DFT results

| compound | functional | atomic volume [Å^3/atom] |
|---|---|---|
| L11 CuNi | LDA | 10.4 |